Simulation summary

bare (111)-oriented rhodium surface, C atom (bonded to H and 2 C, and to Rh of the surface; one of 5 alike) of intact adsorbed aniline, coverage = 1.01/nm2
functional: RPBE ΔSCF on r²SCAN+rVV10 geometries
remark: not checked against measurements
core-level C 1s binding-energy shift (relative to C bonded to H and 2 C in gaseous aniline, a mean over 5 such atoms, after adding the adsorbate-free surface's work function): -0.50 eV

an O vacancy near the interface of SiO2 on Si3N4 (model 2), 1.3 Å into the amorphous SiO2 from interface 1, at a site bonded to 2 Si
functional: hybrid DFT (HSE06)
remark: one site in one model; this method missed its lab check
isotropic part of the 29Si hyperfine tensor at the atom with the largest spin, charge state -1: -612.7 MHz

beta-Si3N4 in P63/m, vacancy of Si next to interstitial H, net spin 1 μB at charge -2 and 0 μB at charge -3
functional: DFT (r2SCAN)
remark: one charge is never the lowest (negative U); this method missed its lab check
(−3/−2) defect level above the top of the valence band: 1.82 eV
(−3/−2) defect level below the bottom of the conduction band: 3.17 eV

iron in Im-3m, No. 229, fully relaxed (123)[-1-11] shear deformation
functional: DFT (PBEsol)
min. Fe-Fe distance at max. stress (neighbors defined at zero strain): 2.38 Å
longest Fe–Fe bond length at peak stress (bonds as defined in the unstrained crystal): 3.10 Å

bare Cu(100), Cl atom (in Cl3Si; bonded to Si) of reacted SiCl4 (split into Cl3Si (on Cu) and Cl (on Cu)), coverage 0.99 per nm²
functional: r²SCAN+rVV10
remark: other products may be lower
bonded Cl–Si distance: 2.06 Å
z coordinate relative to the highest non-hydrogen atom of the slab without adsorbate: 3.7 Å

gaseous BrF4, name: bromine tetrafluoride
functional: binary-encounter-Bethe (BEB) theory on G0W0 levels//ωB97X-D3(BJ)
remark: not checked against measurements
total electron-impact ionization cross section at 200 eV: 7.56 Å²
total electron-impact ionization cross section at 500 eV: 4.97 Å²
total electron-impact ionization cross section at 1000 eV: 3.15 Å²

La on Si's site with added H near the interface of nitrided SiO2 on the polar faces of 4H-SiC, 2.9 Å from interface 1 into the 4H-SiC, Si-face (0001) 4H-SiC in contact with nitrided SiO2
functional: hybrid DFT (HSE06)
remark: one site in one model; a broken-symmetry spin state; not checked against measurements
hydrogen binding energy (positive when bound, relative to the free atom) for a charge-conserving reaction at q = +2: 2.00 eV

amorphous multicomponent oxide with In, Ga and Zn cations in a mole ratio of 1:2:1, In atom (bonded to 6 O; 3.34 Å from the defect) at interstitial H (charge -1; as H on metal; nearest metals Zn at 1.6 Å, Zn at 1.8 Å, Zn at 2.9 Å, In at 3.3 Å and Ga at 3.5 Å)
functional: HSE06 on r²SCAN geometries
remark: such values missed their lab check, which had only other elements; a learned potential made the glass; usually not the lowest form at this charge; includes a lasting rearrangement of the glass
QCC C_Q for In-115: -296 MHz

the gas-phase addition W((CH3)3CN)2(N(CH3)2)2 + CH3OH → W((CH3)3CNH)((CH3)3CN)(N(CH3)2)2(CH3O)
functional: PBE0-D3(BJ)//ωB97X-D3(BJ)
remark: not checked against measurements
enthalpy change of the reaction at 298 K: -52.6 kJ mol⁻¹

α-cristobalite SiO2(101) with 4.9 single silanols per nm², band of the Si-O stretch of OH bonded to Si (mixed with the bend of OH bonded to Si; motion of the slab's own bonds; the higher in wavenumber of 2 such; one mode per cell) at the reacting site before the step O-H* + Ir(MeCp)(chd) → O-Ir(chd)* + MeCpH (chd = 1,3-cyclohexadiene), 1.6 nm² cell
functional: DFT (PBEsol)
remark: not checked against measurements
out-of-plane IR intensity per cell: 9.4 km/mol

zinc-blende SiGe in F-43m, interstitial H next to interstitial O, an ordered alloy, net spin 0 μB at charge +1 and 1 μB at charge 0, in a metastable form at charge +1
functional: hybrid DFT (HSE06)
remark: one charge is never the lowest (negative U); other motions may carry the capture; the carrier moves to other atoms on the way, and a lower barrier may exist; such barriers missed their lab check, and real ones can be far lower
Marcus activation energy for electron capture by the defect in charge state +1: 0.06 eV

chlorinated α-Al2O3 (0001) surface with 5.1 terminal Cl and 5.1 bridging OH per nm², reaction O-H* + SiH2Cl2 → O-SiH2Cl* + HCl (first ligand exchange), cell area 1.37 nm²
functional: HSE06-D3(BJ)//r²SCAN+rVV10
remark: not checked against measurements
reactant E_ad (negative for exothermic adsorption): -0.35 eV
final-state energy with the by-product desorbed, referenced to the isolated reactants: 1.61 eV
overall reaction energy at the most favourable site found (isolated reactants → isolated products): 0.67 eV
energy of reaction with all products still adsorbed, relative to the isolated reactants: 1.38 eV
gaseous product desorption energy: 0.23 eV

free-standing (100) slab of polar orthorhombic (Pca21) HfO2 with 6 cation layers, polar along c, 1×2 lateral cell, bare faces, Ta–N co-doping (1 Ta for Hf, 1 N for O) per 51 Å², at the outermost cation layer
functional: LDA on r²SCAN+rVV10 geometries
remark: not checked against measurements
ΔE_sol for host + monoclinic TaON → doped host + monoclinic HfO2: -0.080 eV per Ta
doping-induced shift of the dopant-side vacuum level relative to the far-side vacuum level: -0.24 eV

a free-standing (010) film of 6 cation layers cut from polar orthorhombic (Pca21) ZrO2, polar axis c, with 1 NH3 taken up on each face per 27 Å² cell
functional: one-shot HSE06 on r²SCAN+rVV10 orbitals and geometries
remark: not checked against measurements; the bare film is only metastable
mean NH3 uptake energy per molecule, relative to the adsorbate-free film (negative if downhill): -1.283 eV

free-standing (001) slab of tetragonal (P42/nmc) Hf0.5Zr0.5O2 with 6 cation layers, planes indexed in a 3.6 × 3.6 × 5.2 Å lattice, alternating hafnium and zirconium planes, oxygen adatoms bound as peroxide at 1 per 26 Å² on each face
functional: LDA on r²SCAN+rVV10 geometries
remark: not checked against measurements; it may have no barrier to the lower form; only metastable
surface energy per unit area (mean of both faces, relative to the crystal and free O2 at 0 K): 1.44 J/m2
E_rel w.r.t. monoclinic P21/c bulk and O2(g) at 0 K: 468.3 meV per cation
absolute electrostatic potential energy difference between the vacuum regions on either side of the slab: 0.00 eV

reaction Ru(EtCp)(dmpd)* → Ru(cyclo[C(CH2CH3)CCHCHCH])(dmpd)* + H* on Ru(10-15) precovered with 5.9 NH per nm², 1.69 nm² cell, dmpd: 2,4-dimethylpentadienyl
functional: harmonic transition-state theory on rev-vdW-DF2
remark: this method missed its lab check on clean surfaces' barriers; the layer rearranges into a higher form than its reference, and a lower one may exist; the search may have missed a lower arrangement of the layer; may be too fast, as any rise to the separated fragments isn't counted
lg(k_fwd/s⁻¹) at 200 °C: 4.7
lg(k_fwd/s⁻¹) at 300 °C: 6.1
lg(k_fwd/s⁻¹) at 400 °C: 7.1
base-10 logarithm of the reaction probability per incident gas molecule at 300 °C, if not blocked by the layer: 0.0

transition state of the gas-phase ligand exchange SnCl2 + Si(CH3)3(N(CH3)2) → Sn(N(CH3)2)Cl + SiCl(CH3)3, on the singlet potential energy surface
functional: ωB97X-D3(BJ)
abs(ν_imag): 138 cm⁻¹
Hirshfeld partial charge summed over the first reactant's atoms: 0.01 e

hafnium orthosilicate in I41/amd, No. 141, H–La defect pair (H_i–La_Hf), lowest-energy structure taken separately for each charge
functional: hybrid DFT (HSE06)
remark: the supercell may bias an open shell's anisotropy; a charge isn't stable at this strain; not checked against measurements
change in defect formation energy at +2% biaxial strain in the (001) plane for charge state +1, with the Fermi level at the VBM: -575 meV

underdense amorphous InGaZnO4 of density 4.75 g/cm³, Zn atom (bonded to 4 O; 3.06 Å from the defect) at an O vacancy holding one H (charge +1; as H on metal; the missing O was bonded to 2 In and 1 Ga; nearest metals Ga at 1.7 Å, In at 2.2 Å, In at 2.3 Å, Ga at 3.0 Å and Zn at 3.1 Å)
functional: DFT (r2SCAN)
remark: not checked against measurements; a learned potential made the glass; without the cell's charged background, about 0.2 eV higher per unit of positive charge; with the core hole its sign may differ
initial-state Zn 1s core-level binding energy shift relative to the Zn average in the defect-free film: -0.41 eV
defect-induced initial-state shift in the Zn 1s binding energy of the same atom: 0.23 eV

titanium mononitride in Fm-3m, No. 225, interstitial Sb (Sb_i) diffusion
functional: DFT (r2SCAN)
remark: not checked against measurements
migration energy for three-dimensional diffusion: 2.61 eV
solution energy at the highest saddle point, relative to bulk Sb: 17.34 eV
relative energy of the true interstitial configuration, referenced to the most stable configuration with the atom on a host site: 1.74 eV
migration barrier for purely interstitial diffusion, without occupying a host lattice site: 1.14 eV

AuAl2 in Fm-3m, Ga migration by the vacancy mechanism, on Al's site, paired with a vacancy of Al
functional: DFT (r2SCAN)
remark: this method missed its lab check
activation energy for diffusion with a frozen-in vacancy concentration: 1.03 eV

a free-standing (101) film of 6 cation layers cut from anatase (I41/amd) TiO2, 2×1 cell, bare, doped with 2 N for O and 1 O vacancy per 39 Å² cell, dopants in the second cation layer
functional: r²SCAN on r²SCAN+rVV10 geometries
remark: the same calculation in r2SCAN+rVV10 missed its lab check
segregation energy E_seg relative to the slab center (negative = favorable): 0.006 eV per N

Ga7AlAs8 in F-43m, No. 216, Pt interstitial defect, atomically ordered alloy
functional: hybrid DFT (HSE06)
remark: this charge state isn't settled
minimum Pt–As interatomic distance in charge state +1: 2.47 Å

amorphous Ga-Zn oxide (Ga:Zn = 1:2), O atom (bonded to 1 Ga and 2 Zn; 3.05 Å from the defect) at an O vacancy holding one H (charge -1; as H on metal; the missing O was bonded to 1 Ga and 2 Zn; nearest metals Zn at 1.4 Å, Ga at 1.6 Å, Zn at 2.3 Å, Zn at 3.2 Å and Zn at 3.3 Å)
functional: DFT (r2SCAN)
remark: such values missed their lab check; a learned potential made the glass; metals trap two of the electrons, and in HSE06 such forms are almost never as stable as charge +1
oxygen-17 quadrupolar coupling C_Q: 4.82 MHz
η (EFG): 0.80

PtSSe (Se-Pt-S from the bottom) on PtS2 bilayer midway between AbC AbC and AbC BcA stacking, stacking sequence read from the bottom up, capital letters denote anions, lattice-matched by strain
functional: HSE06-D3(BJ) on r²SCAN+rVV10 geometries
remark: not checked against measurements; sensitive to the layer spacing, which this method didn't relax
total energy referenced to the AbC AbC stacking order: 58.69 meV per unit cell

CH3CH(CH3)OH* dissociation to CH3CH(CH3)O* + H* on F/Mo(110) with 10.7 F atoms/nm², supercell area of 1.12 nm²
functional: optB88-vdW//rev-vdW-DF2
remark: the same calculation in rev-vdW-DF2 missed its lab check on clean surfaces' barriers; the layer has a lower arrangement that the search missed; the barrier may be too high, as the path starts above the reactants' lowest state
activation energy from the adsorbed reactant: 0.89 eV
transition-state energy relative to that on the clean surface, both referenced to the gas phase: 0.05 eV

Ru(η5-C5H5)2 adsorbed on clean Ni(111), molecularly adsorbed at 1.20 per nm²
functional: r²SCAN+rVV10
remark: this method missed its lab check; partly dissociated, with a bond stretched by over 18%; at best metastable, as a reacted form is lower in r2SCAN+rVV10
E_ad (negative values indicate attraction to the surface): -1.34 eV

H transfer from adsorbed SiH3N(C(CH3)(NCH(CH3)2))(CH(CH3)2) to the Co/Si-terminated CoSi2(110) surface (forming SiH2N(C(CH3)(NCH(CH3)2))(CH(CH3)2)* and H*)
functional: RPBE//rev-vdW-DF2
remark: it probably has a faster way to split; the top lies below the separated reactants or products
transition-state energy referenced to the vapour-phase reactant: 1.29 eV

hexagonal La2O3 in P-3m1, interstitial Mn
functional: DFT (r2SCAN)
remark: a lower state may be missing
number of singly occupied orbitals in the +5 charge state: 4
number of singly occupied orbitals in the +4 charge state: 3
number of singly occupied orbitals in the +3 charge state: 4
number of singly occupied orbitals in the +2 charge state: 5
number of singly occupied orbitals in the +1 charge state: 4
number of singly occupied orbitals in the -1 charge state: 2

gaseous Si(SiCl3)Cl, name: chloro(trichlorosilyl)silicon
functional: binary-encounter-Bethe (BEB) theory on G0W0 levels//ωB97X-D3(BJ)
remark: not checked against measurements
Maxwellian electron-impact ionization rate coefficient at T_e = 2 eV: 5.3e-16 m³/s
Maxwellian electron-impact ionization rate coefficient at T_e = 3 eV: 4.4e-15 m³/s
Maxwellian electron-impact ionization rate coefficient at T_e = 5 eV: 2.9e-14 m³/s
Maxwellian electron-impact ionization rate coefficient at T_e = 10 eV: 1.5e-13 m³/s

amorphous Ta2O5 with 4.7 OH per nm², C atom (in C9H24N3Zr; bonded to 3 H and N; one of 3 alike) of the adsorbed product of the step O-H* + Zr(NEtMe)4 → O-Zr(NEtMe)3* + HNEtMe, coverage 0.79 per nm²
functional: PBEsol ΔSCF on r²SCAN+rVV10 geometries
remark: not checked against measurements; one small patch, and a learned potential made the glass; the surface is metastable, as it has a lower form; the product may have lower forms
ΔBE C 1s vs. isolated Zr(NEtMe)4 molecule (C bonded to 3 H and N, 4-atom average): -0.57 eV

adsorbed Mn cluster of size n = 6 on an isolated MoS2 monolayer with a 1/16 fraction of S vacancies in its top S plane, most stable flat-lying geometry
functional: r²SCAN+rVV10
remark: the program warned about an electronic state; its magnetic state differs between methods; the flat form isn't level
minimum Mn-Mn interatomic distance in the cluster: 2.51 Å
shortest adsorbate–S(surface) distance: 2.40 Å
q_B(cluster): 2.79 e
Σm_Hirshfeld over the cluster atoms (spin only): 0.5 μB
E_adh (vs. isolated cluster at its as-adsorbed geometry, positive if bound): 7.66 eV